Calculations on Ga3Al2P3As2 (Imm2, No. 44) with DFT (PBEsol) yield a formation energy of -0.43 eV per atom.
With optB88-vdW, we obtain for AuGaS2 (I-42d) a lowest Γ-point phonon frequency excluding acoustic modes (imaginary reported as negative) of -25.72 cm-1.
Calculations on NaLiSO4 (I-4, No. 82) with MACE-MPA-0 (machine-learned potential) yield a lowest Γ-point phonon frequency excluding acoustic modes (imaginary reported as negative) of 106.7 cm-1.
Calculations on Heusler LiPd2Ge (Fm-3m, No. 225) with PET-OMAD-S (machine-learned potential) yield a V/N of 13.4 Å3/atom.
With OFR2, we obtain for NaSrAlH6 (F-43m, No. 216) (+4.5% shear strain between [001] and [110]) an energy relative to the unstrained structure of 2.381 meV/atom and a stress in shear of 1.244 GPa.
With r2SCAN+rVV10, we obtain for Ti3Te4 (R-3m) a density of 5.896 g/cm^3, a ⟨d_NN⟩ of 2.798 Å, an a-axis lattice constant of 3.933 Å, a cell length c of 41.26 Å and an average distance from the Ti site to its 6 nearest neighbors of 2.848 Å.
With r2SCAN meta-GGA, we obtain for NiPtTe10 (C2/m, No. 12) an average distance between Pt and its 6 nearest neighbours of 2.721 Å and an average distance between Ni and its 6 nearest neighbours of 2.632 Å.
Calculations on Al6P3SbAs2 (Cm, No. 8) with DFT (PBEsol) yield a bulk modulus B_0 of 74 GPa.
With SevenNet-l3i5 (machine-learned potential), we obtain for MgAgSe2O6 (C2/m, No. 12) (+1.2% uniaxial strain along [100]) a lowest Γ-point phonon frequency excluding acoustic modes (imaginary reported as negative) of 77.34 cm-1.
Calculations on Mg2HgS3 (Cc, No. 9) with DFT-LDA (remark: doubtful) yield a hole effective mass (harmonic mean over directions) of 0.589 mₑ.
With HSE06 hybrid DFT, we obtain for MgLa2Y (I-4m2, No. 119) a V/N of 33.1 Å3/atom.
With PET-MAD-S 1.6+D3(BJ) (machine-learned potential), we obtain for ScGe2NbO8 (I-4, No. 82) an elastic stiffness c44 of 61.77 GPa, a Poisson's ratio (Hill) of 0.326, a polycrystalline longitudinal sound velocity of 7.631 km s⁻¹, a transverse sound velocity v_t of the polycrystalline aggregate of 3.876 km s⁻¹ and a θ_D^el of 601.6 K.